Calculations on a (10-10) slab of hexagonal Cs3OBr (space group P6_3/mmc, #194) with r2SCAN+rVV10 yield an E_surf of 0.17 J/m^2.

With r2SCAN+rVV10, we obtain for a (310) slab of cubic Pb3GeTe4 (space group Pm-3m, #221) (remark: perhaps lowered by a distortion) an E_surf of 0.32 J/m^2.

With DFT-r2SCAN, we obtain for the (10-10) surface of ScTaN2 (space group P63/mmc) an E_surf of 2.42 J/m^2.

Calculations on the (13-3) surface of Mg2CdTe3 (space group Cc) with DFT-r2SCAN yield an E_surf of 0.35 J/m^2.

Calculations on the (10-13) surface of Sr2ZnSn3 (space group P63/mmc) with DFT-r2SCAN yield an E_surf of 0.69 J/m^2.

Calculations on a (100) slab of tetragonal NbTe4 (niobium tetratelluride) (space group P4/mcc, #124) with r2SCAN+rVV10 yield an E_surf of 0.27 J/m^2.

With DFT-r2SCAN, we obtain for a (331) slab of cubic MnNiRhSn (space group F-43m, #216) an E_surf of 1.41 J/m^2.

Calculations on a (001) slab of tetragonal Ti3Te2 (space group I4/mmm, #139) with DFT-r2SCAN yield an E_surf of 0.06 J/m^2.

Calculations on a (01-12) slab of rhombohedral PdAu (space group R-3m, #166) with DFT-r2SCAN yield an E_surf of 1.21 J/m^2.

With DFT (LDA), we obtain for the (30-31) surface of Mg3In (space group P63/mmc) an E_surf of 0.72 J/m^2.

With DFT-r2SCAN, we obtain for a (010) slab of orthorhombic ordered Cd0.2Zn0.8S (space group Imm2, #44) an E_surf of 0.53 J/m^2.

With DFT-r2SCAN, we obtain for a (10-11) slab of hexagonal Mg14InBi (space group P-6m2, #187) an E_surf of 0.63 J/m^2.